## C7N2S2F5 [C2/c]
r²SCAN+rVV10 results
lattice energy (E_latt): 116.9 kJ/mol